ordered Hf0.5Ti0.5Te2 (space group P-1, no. 2) / r2SCAN+D3(BJ) / volume 28.9 Å³/atom
Mn5Te4 (space group I4/m, no. 87) / MACE-MPA-0 (machine-learned potential) / volume 20.2 Å³/atom